First-principles data

| formula | space group | system | theory | remark | result | expt. |
|---|---|---|---|---|---|---|
| Sr2CuGe | R3m, No. 160 | - | r2SCAN | - | resistivity at 300 K 47.9 μΩ cm | - |
| HfCoNiSi3 | R3m, No. 160 | external pressure of 4 GPa | PET-OMat-S (machine-learned potential) | without LO-TO splitting | top optical phonon 351 cm⁻¹ | - |
| InGaAsSb | Pmm2, No. 25 | ε_[100] = -1.5%, uniaxial | r2SCAN | - | lowest optical phonon at the zone centre (negative if imaginary) 34.84 cm⁻¹ | - |
| Zr6Ga2Al | P-62m | - | r²SCAN-L | - | volume 20.9 Å³ per atom | - |
| K2LiAlH6 | Fm-3m | - | r²SCAN+D3(BJ)-ATM | - | lowest optical phonon at the zone centre (negative if imaginary) 159.7 cm⁻¹; mean electronic relative permittivity 3.284; long-wavelength refractive index (mean over directions) 1.812; birefringence (extraordinary less ordinary index) 0.000 | - |
| A15 Mo3Ge | - | - | HSE06 | doubtful: it includes the strain energy of another functional's geometry | energy of formation -0.17 eV per atom | formation enthalpy = -21 kJ/mol |
| Ga3BP4 | R3m, No. 160 | - | PBEsol | - | volume 17.9 Å³ per atom | - |
| CaZr2Ir2 | I4/mmm | -1.5% biaxial strain in the (001) plane | r2SCAN | - | volume 22.1 Å³ per atom | - |
| Pb3Sn3Se2S4 | P1, No. 1 | - | r²SCAN+rVV10 | - | density 6.447 g/cm³; mean distance to the nearest neighbour 2.778 Å; lattice constant a 7.059 Å; lattice constant b 7.060 Å; lattice constant c 7.902 Å; mean distance from Se to its 3 nearest neighbours 2.877 Å | - |
| MoMgZn2 | P4/mmm, No. 123 | - | r2SCAN | - | resistivity times mean free path, ρλ (in the basal plane) 8.841 10⁻¹⁶ Ω m²; resistivity times mean free path, ρλ (along c) 13.76 10⁻¹⁶ Ω m² | - |
| FeTaO4 | F222 | - | HSE06 | - | hole mass (harmonic mean over directions) 1.868 m_e; largest spin moment on one atom 4.130 μB | FeTaO4 (P42/mnm): ordered moment = 2.96 μB (for Fe, 77 K) |
| ZrNbSiC | P-6m2, No. 187 | fixed ZrNbAlC cell | HSE06 | - | density of states within about 0.2 eV of the Fermi level 0.397 states/eV per atom | - |
| half-Heusler HfIrBi | - | - | B3PW91 | doubtful: the run may have ended in a false, metastable or unconverged electronic or spin state | calculated smallest direct gap 0.232 eV | - |
| TiRuPt | P6_3/mmc, No. 194 | - | HSE06 | doubtful: it includes the strain energy of another functional's geometry | energy of formation -0.78 eV per atom | - |
| Ba4H4At3I | I4mm, No. 107 | - | SCAN+rVV10 | - | energy of formation -1.46 eV per atom | - |
| ordered Mg0.8Zn0.2Se | I4/m, No. 87 | - | LDA | - | mean electron mass 0.29 electron masses | - |